monoclinic HfO2 (P21/c), Sc on Hf's site next to Sn on Hf's site, charge 0, spin 1/2, about C1 symmetry, nucleus: O with 2 Hf at 2.02 to 2.10 Å and 1 Sc at 2.05 Å, 2.76 Å from the atom with the most spin by PBEsol on HSE06 geometries => isotropic ¹⁷O hyperfine coupling a -4.75 MHz, axial ¹⁷O hyperfine coupling b (A∥ = a + 2b) -9.26 MHz, quadrupole coupling eQVzz/h of ¹⁷O 0.93 MHz, net spin on the atom (in its Voronoi cell) 0.060 electrons
corundum (Al2O3), Na-for-Al substitution (NaAl), charge -1, spin 1/2, about C1 symmetry, nucleus: O with 3 Al at 1.87 to 1.96 Å and 1 Na at 2.10 Å, with the most spin by PBEsol on HSE06 geometries => isotropic ¹⁷O hyperfine coupling a -26.4 MHz, axial ¹⁷O hyperfine coupling b (A∥ = a + 2b) -76.0 MHz, quadrupole coupling eQVzz/h of ¹⁷O -6.72 MHz, net spin on the atom (in its Voronoi cell) 0.476 electrons
Hf1 O4 Zr1 (Pc, no. 7), W–Y complex (WHf–YZr), polar orthorhombic phase, Hf and Zr in alternate (001) planes, charge -1, spin 1, about C1 symmetry, nucleus: O with 1 W at 2.08 Å, 2 Zr at 2.14 to 2.25 Å and 1 Hf at 2.26 Å, 2.08 Å from the atom with the most spin by r²SCAN on HSE06 geometries (remark: in a test radical the isotropic part was over 25% off the all-electron value) => isotropic ¹⁷O hyperfine coupling a -2.67 MHz, axial ¹⁷O hyperfine coupling b (A∥ = a + 2b) 2.39 MHz
monoclinic ZrO2 (P21/c), Hf on Zr's site next to Y on Zr's site, charge +1, spin 1, about C1 symmetry, nucleus: O with 2 Zr at 2.18 to 2.20 Å and 1 Y at 2.37 Å, with the most spin by r²SCAN on HSE06 geometries (remark: in a test radical the isotropic part was over 25% off the all-electron value) => isotropic ¹⁷O hyperfine coupling a -41.3 MHz, axial ¹⁷O hyperfine coupling b (A∥ = a + 2b) -53.5 MHz